Computed values

CaMg3Si4O12 (C2) / DFT-r2SCAN / Pugh ratio (K/G) 1.57 / speed of sound (longitudinal) 7.74 km/s / shear-wave speed cs 4.54 km/s / Debye-averaged speed of sound 5.04 km/s / characteristic Debye temperature Θ 678 K / minimum phonon thermal conductivity 1.9 W/(m·K)
FeCo (Fd-3m) / DFT-r2SCAN / Im ε_inter at ħω = 3 eV 14 / Im ε_inter at ħω = 5 eV 5.6
Am2PN4 (Pnma) / DFT-r2SCAN / net spin moment 1.57 Bohr magnetons per atom
La3FeWO6S3 (P63/m) / DFT-r2SCAN / heat of formation -2.70 eV atom⁻¹
GeO2N (Pm) / r²SCAN+rVV10 / modulus of rigidity 17.2 GPa / modulus of elasticity in tension 42.2 GPa / Poisson's coefficient ν 0.23 / density 3.48 g/cm^3 / bulk modulus of elasticity 14.8 GPa / universal anisotropy index A^U 8.7
Tl2Cu3(SeO3)6 (P-1) / r²SCAN+U / modulus of the Cu atomic spin moment with SO coupling 0.71 Bohr magnetons
Li4CrNbO6 (C2) / r²SCAN+U / energy separation to the next valence band of the same spin 0.00 eV
Sc3NiZn2 (P4/mmm) / DFT-r2SCAN / L* (CIELAB colour) 71 / colour parameter a* -1 / CIELAB b* 0.00 / CIELAB chroma C* 1
Sr3Pd20P6 (Fm-3m) / DFT-r2SCAN / σ_abs/V for a small spherical nanoparticle in water at λ = 400–700 nm 22 μm²/μm³ / σ_abs/V for a small spherical nanoparticle in water at λ = 700–1350 nm 6.7 μm²/μm³
Y2MoO6 (I41/acd) / DFT-r2SCAN / m*_DOS (electrons) 5.2 m_0 / Nc at room temperature 3e+20 cm^-3 / ΔE to next CB 0.00 eV / hole effective mass mh* 2.0 m_0 / hole DOS mass mdh 8.9 m_0 / Nv at room temperature 6.6e+20 cm^-3
Co3CrO8 (C2/m) / r²SCAN+U+rVV10 / chromium electric field gradient (Vzz) 9.65 ×10²¹ V/m² / ηQ(Cr) 0.97 / Cr quadrupolar coupling constant CQ (absolute value) 35.0 MHz / maximum chromium nuclear quadrupole resonance (NQR) frequency 20.1 MHz
Mg2Ag9Al4 (P-3m1) / DFT-r2SCAN / electronic DOS at the Fermi energy 0.24 per eV per atom
Li2SbBr6 (Pnnm) / r²SCAN+rVV10 / heat of formation -1.05 eV atom⁻¹
Rb2Pu2HfSe6 (C2/m) / r²SCAN+rVV10 / Bader volume averaged over Rb sites 29.2 Å³ / Bader volume averaged over Pu sites 21.6 Å³ / Bader volume averaged over Hf sites 13.5 Å³ / Bader volume averaged over Se sites 37.4 Å³
ZnAlSn (P4/nmm) / DFT-r2SCAN / σ_abs/V for a small spherical nanoparticle in water at λ = 400–700 nm 3.9 μm²/μm³ / σ_abs/V for a small spherical nanoparticle in water at λ = 700–1350 nm 1.4 μm²/μm³
C2H3CuN4 (P21/c) / r²SCAN+rVV10 / electron effective mass along the a axis 0.92 m_0 / electron effective mass me* along the b direction 1.5 m_0 / effective electron mass along c* 5.2 m_0
CrPS3 (Pnma) / DFT-HSE06 / theoretical energy band gap 1.38 eV
ScCu6Al6 (Immm) / DFT-r2SCAN / second-order elastic constant C44 71.8 GPa / second-order elastic constant C55 85.1 GPa / second-order elastic constant C66 78.0 GPa
Tl4AtBr3 (Cmmm) / r²SCAN+rVV10 shifted to the HSE06 gap / refractive index along the a axis at 589 nm 2.50 / real part of the refractive index for E ∥ b at 589 nm 2.49 / n (E ∥ c, λ = 589 nm) 2.50
ZnSnP2 (P-4m2) / DFT-r2SCAN / Pugh ratio (K/G) 1.70 / speed of sound (longitudinal) 5.42 km/s / shear-wave speed cs 3.11 km/s / Debye-averaged speed of sound 3.46 km/s / characteristic Debye temperature Θ 364 K / minimum phonon thermal conductivity 0.81 W/(m·K); vs measured: ZnSnP2 (chalcopyrite, I-42d): Debye temperature = 352 K
Zr2BS MAX phase / DFT-r2SCAN / Im ε_inter at ħω = 3 eV 11 / Im ε_inter at ħω = 5 eV 8.5
KCu2H3P2O8F2 (C2/m) / r²SCAN+U / atomic volume 11.0 A^3/atom
AgPaSiO5 (C2/c) / DFT-r2SCAN / me* along [101] 17 m_0
Ca3Ag2Sn3 (Cmcm) / DFT-r2SCAN / mean atoms-in-molecules (AIM) charge on Ca 1.39 e / mean atoms-in-molecules (AIM) charge on Ag -0.77 e / mean atoms-in-molecules (AIM) charge on Sn -0.87 e
CuNiCoF6 (C2/c) / r²SCAN+U / 3d orbital population per Cu atom (occupied states) 9.1 / DOS-weighted average of E − E_VBM over occupied Cu 3d states -2.09 eV / 3d orbital population per Ni atom (occupied states) 8.1 / DOS-weighted average of E − E_VBM over occupied Ni 3d states -2.96 eV / 3d orbital population per Co atom (occupied states) 7.1 / DOS-weighted average of E − E_VBM over occupied Co 3d states -2.54 eV
Ag2BiScSe4 (P2/m) / DFT-r2SCAN / electron effective mass 0.21 m_0
KBr2F (P4/mmm) / r²SCAN+rVV10 / energy offset between the first and second valence bands 0.77 eV
La2Y2CBi2 (I4/mmm) / r²SCAN+rVV10 / Im ε_inter at ħω = 3 eV 10 / Im ε_inter at ħω = 5 eV 11
Ta3GaN (Cmcm) / DFT-r2SCAN / Bader volume averaged over Ta sites 14.9 Å³ / Bader volume averaged over Ga sites 16.7 Å³ / Bader volume averaged over N sites 10.1 Å³
CsCeAgSe3 (P21/m) / r²SCAN+rVV10 / Ag–Se nearest-neighbor distance 2.65 Å / Ce–Se nearest-neighbor distance 2.79 Å / Cs–Se nearest-neighbor distance 3.63 Å
MgGeI4 (C2/m) / r²SCAN+rVV10 / hole mass 12° off the c-axis 0.62 m_0 / hole effective mass along the b axis 1.3 m_0 / hole effective mass at 12° from the normal to the bc plane 1.3 m_0
Ti6SiAs2 (P-62m) / DFT-r2SCAN / Im ε_inter at ħω = 0.5 eV 45 / Im ε_inter at ħω = 0.75 eV 44 / Im ε_inter at ħω = 1 eV 40 / Im ε_inter at ħω = 1.25 eV 42 / Im ε_inter at ħω = 1.5 eV 43 / Im ε_inter at ħω = 2 eV 19